| Formula | Case | Functional | Remark | Surface energy [J/m²] |
|---|---|---|---|---|
| NaCl-type LuBi (001) surface | 6.1-Å-thick slab | optB86b-vdW | doubtful: it includes the strain energy of another functional's geometry | 0.63 |